formula, space group, case, method, remark, result
δ′-Ti2N, I41/amd, "F substituting for N, 1 in 10", PBEsol, -, substitution energy 1.28 eV
TiCuSb, "I4/mmm, no. 139", -, PBEsol, -, density of states within about 0.4 eV of the Fermi level 0.627 states/eV per atom
VCo3, Pm-3m, "Hf substituting for V, 25% Hf", PBEsol, -, density of states within about 0.4 eV of the Fermi level 1.121 states/eV per atom
K2PdS2, Cmc21, "neutral S vacancy (site 1 of 2), 30-atom cell, from the pure elements", PET-MAD-S 1.6 (machine-learned potential), -, formation energy 2.94 eV
TiTa2NbC4, I-4m2, "(100) surface, 8.8 Å film", rev-vdW-DF2, -, density of states within about 0.2 eV of the Fermi level 0.278 states/eV per atom
CaPb2Br6, C2/m, "sheet, 1 layer", r2SCAN+rVV10, -, electron affinity 3.66 eV
Ba₂SrMgSi₂, "Pmc2₁, no. 26", -, evGW@r2SCAN, -, calculated band gap 0.26 eV
(11-20)-oriented KPbBi surface, "P6₃mc, no. 186", 9.3 Å slab, LDA, doubtful, work function 2.41 eV